{"compound": "beta-silicon nitride", "space_group": "P63/m", "system": "sulfur atom occupying a nitrogen lattice site (site 1 of 2), 1/24 substitution", "method": "DFT (PBEsol)", "length of lattice vector a [Å]": 7.694, "length of lattice vector c [Å]": 2.941, "avg. dopant–NN distance (3 neighbors) [Å]": 2.151, "relative change in volume per atom [%]": 2.881}
{"compound": "triclinic NaMnO2 (sodium manganese dioxide)", "space_group": "P-1", "system": "neutral manganese vacancy defect, 24-atom supercell, referenced to the pure elements", "method": "DFT (PBEsol)", "defect formation enthalpy ΔHf [eV]": 2.96}
{"compound": "hexagonal ScV2N2Br(11-20) slab", "space_group": "P-6m2", "system": "9.4 Å thick film", "method": "DFT (PBE)", "workfunction [eV]": 3.59}
{"compound": "trigonal RhAsI", "space_group": "P3m1", "system": "ultrathin sheet, 3 monolayers", "method": "r2SCAN meta-GGA", "electronic DOS in a window of about ±0.2 eV centered on the Fermi energy [states/eV per atom]": 0.532}
{"compound": "rock-salt TiN", "space_group": "Fm-3m", "system": "(001) surface, 4.2 Å film", "method": "RPBE", "computed electronic band gap [eV]": 0.00, "experiment": "bulk TiN (rock-salt (B1), Fm-3m): band gap = 0 eV (a metal, no gap)"}
{"compound": "monoclinic In2Ga3AlN6", "space_group": "Cm", "method": "DFT (PBEsol)", "computed max. energy gap near EF [eV]": 0.615, "computed energy separation between the highest filled and lowest empty states [eV]": 0.615}
{"compound": "hcp calcium", "space_group": "P63/mmc", "method": "r2SCAN meta-GGA", "remark": "doubtful", "electronic DOS in a window of about ±0.4 eV centered on the Fermi energy [states/eV per atom]": 1.189}
{"compound": "cubic AgSn2", "space_group": "Fm-3m", "method": "DFT (PBE)", "length of lattice vector a [Å]": 6.794, "density ρ [g cm⁻³]": 7.313, "mean nearest-neighbor separation [Å]": 2.942, "separation of the closest pair of atoms [Å]": 2.942}
{"compound": "cubic Hg4Te3Se", "space_group": "P-43m", "method": "DFT-LDA", "maximum phonon frequency at Γ (simulation cell) [cm⁻¹]": 173.2, "mixing enthalpy with respect to F-43m HgSe and F-43m HgTe [meV atom⁻¹]": 8.176}
{"compound": "Si2N2O", "space_group": "Cmc21", "system": "(010) surface, 5.5 Å film", "method": "HSE06@PBE", "ionization energy [eV]": 7.23}
{"compound": "WMoN2", "space_group": "P3m1", "system": "Cl substituting for N (site 3 of 4), 1 in 16", "method": "PET-MAD-S 1.6 (machine-learned potential)", "substitution energy E_sub [eV]": 3.35}
{"compound": "zinc-blende SiGe(110) slab", "system": "17.6 Å slab, dangling bonds saturated with H", "method": "HSE06@PBE", "computed lowest direct band-gap energy E_dir [eV]": 1.412}